First-principles data

When a (010)-oriented orthorhombic NbW$_{4}$Mo surface (Amm2, no. 38) (6.3-Å-thick slab) is calculated with PBEsol (remark: doubtful: the cells may differ in a second way, such as a distortion that only some of them made, so their differences needn't come from the stated change), the work function is 4.15 eV.

We ran PBEsol on the (100) surface of PtPd4Bi (C2/m) (9.3 Å film) and found that its work function is 4.90 eV.

We ran PBEsol on a (010)-oriented monoclinic PtPdSi$_{2}$ surface (P2$_{1}$/m, no. 11) (3.6-Å-thick slab) and found that its work function is 4.95 eV.

We ran MS-PBEl on a (100)-oriented tetragonal SrLaSi$_{4}$ surface (I$\bar{4}$m2, no. 119) (4.4-Å-thick slab) and found that its work function is 2.84 eV.